r2SCAN meta-GGA predicts that 3C-SiC (F-43m) with Bi on 6.25% of the C sites (3.0×10²¹ cm⁻³) (periodic array of neutral dopants, at the undoped r2SCAN lattice, no spin-orbit coupling) (remark: the same calculation in HSE06 missed its lab check; the mass is rough, as the band is strongly mixed) has an electron effective mass from the plasma frequency of 0.393 m0 and a bare plasma frequency ω_p of 3.26 eV.
HSE06 on r2SCAN geometries predicts that SnO2:Ta (P42/mnm, 6.25% of the Sn sublattice, [Ta] = 1.7×10²¹ cm⁻³) (periodic dopants in the neutral charge state, lattice vectors of the r2SCAN-relaxed undoped host, spin-orbit effects omitted) (remark: this method missed its lab check) has an electron effective mass from the plasma frequency of 0.503 m0 and a bare plasma frequency ω_p of 2.17 eV.
TASK on r2SCAN geometries gives SiGe (F-43m) with Bi on 0.926% of the Si sites (2.2×10²⁰ cm⁻³) (ordered alloy, periodic array of neutral dopants, at the undoped r2SCAN lattice, no spin-orbit coupling) (remark: the same calculation in HSE06 missed its lab check) an electron effective mass from the plasma frequency of 0.307 m0 and a bare plasma frequency ω_p of 0.987 eV.
TASK on r2SCAN geometries predicts that InGaZnO4:Nb (R3m, 11.1% substitution on the Zn site, [Nb] = 1.4×10²¹ cm⁻³) (Ga/Zn layer-ordered crystal, periodic neutral dopants, pristine r2SCAN cell, no SOC) (remark: the same calculation in HSE06 missed its lab check) has an electron effective mass from the plasma frequency of 0.487 m0 and a bare plasma frequency ω_p of 1.96 eV.
r2SCAN meta-GGA gives β-Ga2O3:Sn (C2/m) with [Sn] = 1.6×10²¹ cm⁻³ (4.17% of the Ga sites) (neutral dopants periodically arranged on C_s sites with 6-fold oxygen coordination, undoped lattice constants from r2SCAN, SOC omitted) (remark: the same calculation in HSE06 missed its lab check) an electron effective mass from the plasma frequency of 0.487 m0 and a bare plasma frequency ω_p of 2.12 eV.
TASK on r2SCAN geometries gives cubic SiC (3C, F-43m) with 3.7% of the carbon atoms replaced by bismuth (1.8×10²¹ cm⁻³) (periodic dopants in the neutral charge state, lattice vectors of the r2SCAN-relaxed undoped host, spin-orbit effects omitted) (remark: the same calculation in HSE06 missed its lab check) an electron effective mass from the plasma frequency of 0.347 m0 and a bare plasma frequency ω_p of 2.67 eV.
LAK on r2SCAN geometries gives hexagonal SiC (4H, P6₃mc) containing 7.6×10²⁰ Sb atoms/cm³ in place of 1.56% of the C atoms (neutral dopants periodically arranged on hexagonal sites (4 Si neighbors, symmetry 3m), undoped lattice constants from r2SCAN, SOC omitted) (remark: the same calculation in HSE06 missed its lab check; another form is close in energy, and other methods may prefer it) an electron effective mass from the plasma frequency of 0.453 m0 and a bare plasma frequency ω_p of 1.52 eV.
r2SCAN meta-GGA predicts that GaAs (F-43m) at 6.25% Ge occupancy of the Ga site (1.4×10²¹ Ge atoms per cm³) (periodic dopants in the neutral charge state, lattice vectors of the r2SCAN-relaxed undoped host, spin-orbit effects omitted) (remark: the same calculation in HSE06 missed its lab check; the band is ill-defined at some k-points; the mass is rough, as the band is strongly mixed; the sampled k-points may miss some valleys) has an electron effective mass from the plasma frequency of 0.240 m0 and a bare plasma frequency ω_p of 2.81 eV.
r2SCAN meta-GGA gives InGaZnO4:Zr (R3m, 25% substitution on the Zn site, [Zr] = 3.1×10²¹ cm⁻³) (Ga/Zn layer-ordered crystal, periodic neutral dopants, pristine r2SCAN cell, no SOC) (remark: the same calculation in HSE06 missed its lab check) an electron effective mass from the plasma frequency of 0.836 m0 and a bare plasma frequency ω_p of 3.18 eV.
LAK on r2SCAN geometries gives InAs (F-43m) with S on 3.7% of the As sites (6.6×10²⁰ cm⁻³) (periodic array of neutral dopants, at the undoped r2SCAN+rVV10 lattice, no spin-orbit coupling) (remark: the same calculation in HSE06 missed its lab check; the sampled k-points may miss some valleys) an electron effective mass from the plasma frequency of 0.261 m0 and a bare plasma frequency ω_p of 1.86 eV.
r2SCAN meta-GGA gives hexagonal SiC (4H, P6₃mc) containing 7.6×10²⁰ As atoms/cm³ in place of 1.56% of the C atoms (neutral dopants periodically arranged on hexagonal sites (4 Si neighbors, symmetry 3m), undoped lattice constants from r2SCAN, SOC omitted) (remark: the same calculation in HSE06 missed its lab check; another form is close in energy, and other methods may prefer it) an electron effective mass from the plasma frequency of 0.421 m0 and a bare plasma frequency ω_p of 1.57 eV.
TASK on r2SCAN geometries gives bulk ZnO (P63mc) in which niobium occupies 6.25% of the zinc positions (impurity density 2.6×10²¹ cm⁻³) (periodic dopants in the neutral charge state, lattice vectors of the r2SCAN-relaxed undoped host, spin-orbit effects omitted) (remark: the same calculation in HSE06 missed its lab check) an electron effective mass from the plasma frequency of 0.583 m0 and a bare plasma frequency ω_p of 2.50 eV.
TASK on r2SCAN geometries gives the F-43m InAs host with tin incorporated at 1.56% of the indium lattice positions (2.8×10²⁰ cm⁻³) (without spin-orbit coupling, r2SCAN+rVV10 cell size and shape kept as before doping, periodically spaced neutral dopants) (remark: the same calculation in HSE06 missed its lab check; the sampled k-points may miss some valleys) an electron effective mass from the plasma frequency of 0.276 m0 and a bare plasma frequency ω_p of 1.18 eV.
r2SCAN meta-GGA predicts that InGaZnO4 (R3m) with Sn on 25% of the Ga sites (3.1×10²¹ cm⁻³) (crystal with Ga and Zn in separate layers, periodic array of neutral dopants, at the undoped r2SCAN lattice, no spin-orbit coupling) (remark: the same calculation in HSE06 missed its lab check) has an electron effective mass from the plasma frequency of 0.691 m0 and a bare plasma frequency ω_p of 2.47 eV.
TASK on r2SCAN geometries gives β-Ga2O3:H (C2/m) with [H] = 1.6×10²¹ cm⁻³ (2.78% of the O sites) (neutral dopant in a periodic supercell, site coordinated by 3 Ga (1 tetrahedral), undoped r2SCAN lattice parameters, C_s site symmetry, without SOC) (remark: the same calculation in HSE06 missed its lab check; another form is close in energy, and other methods may prefer it; the mass is rough, as the band is strongly mixed) an electron effective mass from the plasma frequency of 0.653 m0 and a bare plasma frequency ω_p of 1.83 eV.
HSE06 on r2SCAN geometries predicts that GaN (P63mc) with Te on 2.78% of the N sites (1.2×10²¹ cm⁻³) (periodic array of neutral dopants, at the undoped r2SCAN lattice, no spin-orbit coupling) (remark: this method missed its lab check) has an electron effective mass from the plasma frequency of 0.449 m0 and a bare plasma frequency ω_p of 1.94 eV.
r2SCAN meta-GGA predicts that InGaZnO4 (space group R3m) with 6.25% Ta substitution on the In sublattice (7.7×10²⁰ cm⁻³) (Ga/Zn layer-ordered crystal, periodic neutral dopants, pristine r2SCAN cell, no SOC) (remark: the same calculation in HSE06 missed its lab check) has an electron effective mass from the plasma frequency of 0.530 m0 and a bare plasma frequency ω_p of 2.00 eV.
HSE06 on r2SCAN geometries predicts that InGaZnO4:Zr (R3m, 25% substitution on the In site, [Zr] = 3.1×10²¹ cm⁻³) (Ga/Zn layer-ordered crystal, periodic neutral dopants, pristine r2SCAN cell, no SOC) (remark: this method missed its lab check) has an electron effective mass from the plasma frequency of 0.673 m0 and a bare plasma frequency ω_p of 2.51 eV.
r2SCAN meta-GGA gives substitutional Ge_(1−x)As_x (Fd-3m, x = 3.12%, [As] = 1.4×10²¹ cm⁻³) (neutral dopants in a periodic supercell, undoped r2SCAN lattice parameters, without SOC, CBM taken at L) (remark: the same calculation in HSE06 missed its lab check; the sampled k-points may miss some valleys) an electron effective mass from the plasma frequency of 0.204 m0 and a bare plasma frequency ω_p of 3.04 eV.
TASK on r2SCAN geometries gives bulk ZnO (P63mc) in which bromine occupies 6.25% of the oxygen positions (impurity density 2.6×10²¹ cm⁻³) (periodic dopants in the neutral charge state, lattice vectors of the r2SCAN-relaxed undoped host, spin-orbit effects omitted) (remark: the same calculation in HSE06 missed its lab check) an electron effective mass from the plasma frequency of 0.570 m0 and a bare plasma frequency ω_p of 2.53 eV.
LAK on r2SCAN geometries gives 4H-SiC (P63mc) with As on 2.08% of the C sites (1.0×10²¹ cm⁻³) (periodic array of neutral dopants, site beside 4 Si (hexagonal), at the undoped r2SCAN lattice, site symmetry 3m, no spin-orbit coupling) (remark: the same calculation in HSE06 missed its lab check; another form is close in energy, and other methods may prefer it) an electron effective mass from the plasma frequency of 0.457 m0 and a bare plasma frequency ω_p of 1.74 eV.
r2SCAN meta-GGA predicts that the F-43m InP host with sulfur incorporated at 1.56% of the phosphorus lattice positions (3.1×10²⁰ cm⁻³) (without spin-orbit coupling, r2SCAN+rVV10 cell size and shape kept as before doping, periodically spaced neutral dopants) (remark: the same calculation in HSE06 missed its lab check; the sampled k-points may miss some valleys) has an electron effective mass from the plasma frequency of 0.262 m0 and a bare plasma frequency ω_p of 1.27 eV.
TASK on r2SCAN geometries predicts that Ge (Fd-3m) with As on 1.85% of the Ge sites (8.1×10²⁰ cm⁻³) (periodic array of neutral dopants, at the undoped r2SCAN lattice, no spin-orbit coupling, conduction band edge taken at L) (remark: the same calculation in HSE06 missed its lab check; the sampled k-points may miss some valleys) has an electron effective mass from the plasma frequency of 0.174 m0 and a bare plasma frequency ω_p of 2.53 eV.
TASK on r2SCAN geometries gives bulk GaN (P63mc) in which silicon occupies 6.25% of the gallium positions (impurity density 2.7×10²¹ cm⁻³) (periodic dopants in the neutral charge state, lattice vectors of the r2SCAN-relaxed undoped host, spin-orbit effects omitted) (remark: the same calculation in HSE06 missed its lab check) an electron effective mass from the plasma frequency of 0.621 m0 and a bare plasma frequency ω_p of 2.47 eV.